Simulation summary

formula, symmetry, system, method, result
CdZnTe2, R3m, "(11-20) surface, 8.9 Å film", PBE, electron affinity 3.27 eV
monoclinic In2Ga4PSbAs4, Pm, -, LDA, computed band gap 0.00 eV